Simulation summary

[DFT-PBEsol] V4Ti8ZnLi4N17 (space group I4/m, tetragonal): formation enthalpy = -1.4 eV per atom
[DFT-HSE06] ReCeCl7 (space group P4_2/mmc, tetragonal): formation enthalpy = -1.4 eV per atom
[DFT-r2SCAN] SnMnIr2 (space group I-4m2, tetragonal): mean atomic volume = 16 Å³ per atom
[r2SCAN+U] Fe2TiO5 (space group Cc): formation enthalpy = -2.3 eV per atom; vs experiment: Fe2TiO5 (pseudobrookite, Cmcm): formation enthalpy = -1753.5 kJ/mol (298 K)
[HSE06, with r2SCAN's spin-orbit correction] ordered In0.5Al0.5As (space group Pna2_1, orthorhombic), light: sun, lifetime: 1, gap: HSE06, bands: semilocal: calculated band-gap energy (E_g) in the PV cell = 1.50 eV
[DFT-r2SCAN] MnMoC (space group P2/m, monoclinic), (101) facet: surface energy σ = 2.1 J/m^2
[DFT-r2SCAN] Ti2KF7 (space group I4/mmm, tetragonal): modulus of elasticity in shear = 34 GPa, Young modulus = 84 GPa
[r2SCAN+rVV10] Cu3P (space group I-4): formation enthalpy = 0.0 eV per atom; vs experiment: Cu3P (P63cm): formation enthalpy = -36.2 kcal/mol (298 K)